TeO3 in Pnna
functional: PBEsol+D3(BJ)
remark: doubtful: it includes the strain energy of another functional's geometry
structural energy difference relative to the R-3c form: 47.91 meV atom⁻¹